[scalar-relativistic ωB97M-V] an isolated pair of neutral F and Zr atoms, lowest electronic state found, classical scattering by the repulsive part of the potential, by centre-of-mass energy (remark: not checked against measurements): transport cross-section σ_tr at E = 100 eV = 2.70 Å², transport cross-section σ_tr at E = 300 eV = 1.66 Å², transport cross-section σ_tr at E = 1000 eV = 0.842 Å², transport cross-section σ_tr at E = 3000 eV = 0.379 Å²
[r2SCAN+rVV10] SiMe2(NMe2)2 adsorbed on α-quartz SiO2(0001) with 9.7 geminal silanols per nm², associative (non-dissociative) adsorption at 0.70 nm⁻²: total Bader charge summed over the adsorbate atoms, net of nuclear charge = 0.15 e, vacuum level shift ΔE_vac due to adsorption = -0.93 eV
[HSE06 on r2SCAN geometries] a-InZnO (In:Zn = 1:1), In atom (bonded to 6 O at 2.11 to 2.31 Å), pristine, quenched model 3 (remark: such values missed their lab check, which had only other elements; a learned potential made the glass; the sign means little, as η is near 1): ¹¹⁵In quadrupolar coupling constant C_Q = 176 MHz
[CCSD(T)//ωB97X-D3(BJ)] exchange reaction ScCl3(g) + BH3(g) → ScHCl2(g) + BH2Cl(g) (remark: not checked against measurements): ΔH_rxn at 298 K = 126.6 kJ mol⁻¹
[DFT (r2SCAN)] cubic BAs (F-43m), interstitial C, charge +1, 1 unpaired electron: on-site force constant of C along the softest direction = 4.2 eV/Å², on-site force constant of C along the intermediate principal axis = 26.3 eV/Å², on-site IFC of C (stiffest axis) = 44.5 eV/Å²
[transition-state theory with Eckart tunneling on r2SCAN-D4//ωB97X-D3(BJ)] gas-phase reaction HfCpCl3 + Si(NH2)3 → HfCpCl2 + SiCl(NH2)3, second reactant: a molecular model of a K centre, which is a threefold Si with an unpaired electron; surface modeled: silicon nitride (remark: not checked against measurements; another of the model's groups binds in the highest saddle, which may lie too low; a far lower saddle may exist; overstated, as the saddle lies below the reactants; strong spin-orbit coupling is left out): base-10 logarithm of the limiting high-pressure rate constant k_∞ in cm³ molecule⁻¹ s⁻¹ at 100 °C = -18.4, base-10 logarithm of the limiting high-pressure rate constant k_∞ in cm³ molecule⁻¹ s⁻¹ at 200 °C = -18.1, base-10 logarithm of the limiting high-pressure rate constant k_∞ in cm³ molecule⁻¹ s⁻¹ at 300 °C = -17.9, base-10 logarithm of the limiting high-pressure rate constant k_∞ in cm³ molecule⁻¹ s⁻¹ at 400 °C = -17.8
[DFT (r2SCAN)] amorphous InGaZnO4, H atom (of a hydroxyl; nearest O at 0.965 and 2.32 Å; its O has Zn at 1.97 Å (which has 4 O), Zn at 2.05 Å (5 O)) at interstitial H (charge -1; as a hydroxyl; nearest metals Zn at 2.3 Å, Zn at 2.5 Å, Ga at 2.6 Å, Zn at 2.6 Å and Ga at 2.7 Å) (remark: such values missed their lab check, which had only other elements; a learned potential made the glass; metals trap two of the electrons, and in HSE06 such forms are almost never as stable as charge +1): NQCC C_Q for ²H = 0.300 MHz, asymmetry parameter of the nuclear quadrupole interaction = 0.06
[DFT (r2SCAN)] a-GaZnO (Ga:Zn = 1:2), O atom (bonded to 3 Ga; 3.26 Å from the defect) at interstitial H (charge +1; as a hydroxyl; nearest metals Zn at 2.5 Å, Zn at 2.5 Å, Zn at 2.7 Å, Zn at 2.9 Å and Zn at 3.2 Å) (remark: such values missed their lab check; a learned potential made the glass; includes a lasting rearrangement of the glass): ¹⁷O NMR quadrupolar coupling parameter C_Q = 5.14 MHz, asymmetry parameter of the nuclear quadrupole interaction = 0.79
[rev-vdW-DF2] reaction NiCp(NO)* + H* → Ni(NO)* + CpH* on Ni-terminated δ-Ni2Si(100) (axes b < a < c) (remark: this method puts whole depositions too far uphill): reaction energy for separately adsorbed reactants and products = -0.12 eV
[ωB97M-V//ωB97X-D3(BJ)] the gas-phase abstraction NiCl2 + CH3 → NiCl + CH3Cl (remark: this method missed its lab check on activation energies): transition-state enthalpy at 298 K (relative to the separated reactants, doublet path, step 1 of 2) = -34.7 kJ/mol
[HSE06-D3//r2SCAN+rVV10] HfI4 adsorbed on Si(100)-(2×1), with one Cl on each dimer atom, coverage 0.85 per nm², reacted: split into HfClI3 (with Cl from the surface, unbound) and I (on Si), 1 Hf-I bond opened (remark: not checked against measurements; other products may be lower): reactive adsorption energy from the gas (negative if exothermic) = -0.89 eV
[PBE0-D3(BJ)/SMD//B3LYP-D4] the aqueous cleavage of the Si-O bond of Si(CH3)(OH)2-OSi(OH)3 (a cluster model of a low-k organosilicate) by HF2⁻, 3 further explicit waters, etchant at 1 mol/L, an alternative to the lowest path found, associative path (remark: this method missed its lab check): free energy of activation ΔG_act (25 °C, max. rise from reactants or any prior minimum) = 66.4 kJ mol⁻¹
[r2SCAN-D4//ωB97X-D3(BJ)] appearance of I⁺ from gaseous SnCl2I under electron impact (co-products: SnCl2 + 2 e⁻) (remark: not checked against measurements): 0 K thermochemical limit for the reaction = 11.33 eV
[optB88-vdW//r2SCAN+rVV10] hydroxylated ZrO2(-111) in the monoclinic phase, with 4.5 bridging OH/nm², reaction O-H* + HfCp(OMe)3 → O-Hf(C5H5)(OMe)2* + MeOH (HfCp(OMe)3 = (cyclopentadienyl)trimethoxohafnium), A = 1.33 nm² per cell (remark: r2SCAN+rVV10 missed its lab check on barriers; a lower path may exist): E_TS relative to the separated reactants = -2.25 eV
[LAK] oxygen interstitial in an amorphous Al2O3 capacitor stack with Ru(0001) electrodes, 8.3 Å from the electrode surface plane at interface 1, inside amorphous Al2O3, 10.5×10¹³ cm⁻² (remark: one site in one model): stable charge state for E_F at the electrode Fermi level = -2 e, defect-induced gain in Bader electrons of the electrode = -0.77, Q_Bader(O) = -1.73 e
[rev-vdW-DF2//r2SCAN+rVV10] non-crystalline HfO2 with 6.7 F atoms per square nanometre, reaction Hf(HCOO)* + F* + HCOOH(g) → Hf(HCOO)2* + HF(g) at a top Hf atom (originally bonded to 5 F and 1 O), surface area of 1.19 nm² per cell (remark: not checked against measurements; one patch of a glass that a learned potential made; the surface is metastable, as it has a lower form): reaction energy of the ligand's uptake = -0.48 eV
[rev-vdW-DF2] Cl on an outer site of N in free-standing monolayer MoSi2N4 (remark: not checked against measurements): formation energy when neutral (from Cl2 gas and N2 gas) = 3.31 eV
[r2SCAN+rVV10] otherwise bare GaAs(110), reaction PH3(g) + CH3* → PH2* + CH4(g) (exchange with a surface group; the molecule's H atom bonds to the surface group's C atom, and the rest of the molecule stays on the surface) at a surface Ga atom, As-H at a neighbouring site, 1.35 nm² periodic surface cell: d(H–C) at the TS (bond formed) = 1.41 angstrom, R(P-H) in the transition-state geometry, bond broken = 1.78 angstrom, R(Ga-C) in the transition-state geometry, bond broken = 2.18 angstrom, lower bound on the imaginary mode frequency at the first-order saddle point = 1209 1/cm
[hybrid DFT (HSE06)] 4H-SiC (P63mc), Nb at the C position, site 2a, first coordination shell 4 × Si, average site–Si distance 1.89 Å (remark: less sure for a partly filled d or f shell; the host's gap may be too narrow): trap level E_t − E_v (+2/+1) = 1.32 eV, trap depth E_c − E_t (+2/+1) = 1.82 eV
[harmonic transition-state theory on optB88-vdW//rev-vdW-DF2] reaction CNH* → NH* + C* on Si-terminated TiSi(210) (axes b < c < a) (remark: the same calculation in rev-vdW-DF2 missed its lab check on barriers; the surface itself rearranges): log10 of the reverse rate constant in s⁻¹ at 300 °C, per site at unit coverages = -3.1
[scalar-relativistic MP2] an isolated pair of neutral Fe and Pt atoms, lowest electronic state found, relative to the separate atoms (remark: not checked against measurements; lacks spin-orbit coupling, which matters here; less sure, as one determinant describes the pair poorly): two-body interaction energy at 1.6 Å separation = 5.794 eV, two-body interaction energy at 1.8 Å separation = -0.042 eV, two-body interaction energy at 2 Å separation = -2.018 eV
[DD-RSH-CAM] Ge4Se3S (P-1), Cl at the Se position, chemically ordered alloy, 2i site, 3 Ge neighbors, mean bond length 2.56 Å (remark: this method missed its lab check): highest stable charge state = 1 e, minimum stable charge state = -1 e
[RPBE] diffusion of the Al self-interstitial along the Σ9 (221)[1-10] symmetric tilt grain boundary in CsCl-type RuAl (remark: not checked against measurements; a path might leave an antisite behind; may depend on the cell's width): energy barrier to migration along [1-10] = 2.44 eV
[ωB97M-V//ωB97X-D3(BJ)] gaseous PF5, name: phosphorus pentafluoride: fluorine 2p content of the orbital vacated by vertical electron removal = 100 %, r.m.s. radius of the orbital that loses an electron on vertical ionisation = 1.7 angstrom
[scalar-relativistic ωB97M-V] an isolated pair of neutral Cl and Sr atoms, lowest electronic state found, relative to the separate atoms (remark: not checked against measurements): two-body interaction energy at 0.5 Å separation = 1239.2 eV, two-body interaction energy at 0.6 Å separation = 708.9 eV, two-body interaction energy at 0.7 Å separation = 444.5 eV, two-body interaction energy at 0.8 Å separation = 293.0 eV, two-body interaction energy at 0.9 Å separation = 196.0 eV, two-body interaction energy at 1 Å separation = 130.7 eV
[DFT (PBEsol)] vanadium silicide VSi2 (P6222), off-center N on the V site (remark: not checked against measurements): relative formation energy of N (most stable site = 0) under extreme V-rich conditions, at which a native defect forms at no energy cost = 2.92 eV, relative formation energy of N (most stable site = 0) under extreme Si-rich conditions, at which a native defect forms at no energy cost = 0.00 eV, formation energy relative to the most stable N site, at the midpoint of the chemical potential range = 1.15 eV
[ωB97X-D3(BJ)] gaseous Fe(allyl), name: (allyl)iron (remark: a ground state's spin is unsure): shortest Fe–C bond length (central atom to ligand) = 2.209 angstrom, largest Fe–C separation between centre and ligand = 2.220 angstrom
[B3LYP-D4/C-PCM with no outer waters] aqueous [Y(C6H4O2)(H2O)7]⁺, capped square antiprismatic, singlet, ligand bound by 2 phenolic O; ligand, in any protonation state: catecholate: maximum harmonic vibrational wavenumber = 3842 1/cm
[a collision-limit estimate on ωB97M(2)//PBE0-D3(BJ)] gas-phase reaction TaF4(OH) → TaF3(OH) + F (remark: not checked against measurements): upper limit of log10 k∞ (k∞ in s⁻¹) at 200 °C = -46.4, upper limit of log10 k∞ (k∞ in s⁻¹) at 300 °C = -35.2, upper limit of log10 k∞ (k∞ in s⁻¹) at 400 °C = -27.4
[hybrid DFT (HSE06)] ZnTe (F-43m), Ni on Zn's site (remark: this method missed its lab check): highest stable charge state = 0.00 e, minimum stable charge state = -1 e
[RPBE on rescaled r2SCAN geometries] zirconium nitride ZrN (Fm-3m), C interstitial, kick-out configuration with C on the N site, in equilibrium with 1 bar CH4 and 1 bar H2, provided no compound precipitates (remark: not checked against measurements): log10 of the carbon solubility (atoms per host atom) at 100 °C = -61.3, log10 of the carbon solubility (atoms per host atom) at 400 °C = -31.4, log10 of the carbon solubility (atoms per host atom) at 800 °C = -17.3
[ωB97M-V/C-PCM//B3LYP-D4] the aqueous cleavage of the Sn-O bond of Sn(OH)3-OIn(OH)2(H2O) (a cluster model of an oxide of In, Ga, Zn or Sn, such as IGZO or ITO) by water, 3 further explicit waters, in pure water, hydrolysis (remark: this method missed its lab check; the change with temperature is unreliable; the metal has fewer neighbors than in many solids, so may react far more easily than its film; the metal may hold too few waters; ωB97M-V's barriers on metals are below measured ones; forms with a further bridge, which can be much lower, were left out): log₁₀(k_TST/s⁻¹) per bond (pure H₂O, 80 °C) = 4.3, log₁₀(k_TST/s⁻¹) per bond (pure H₂O, 160 °C) = 5.7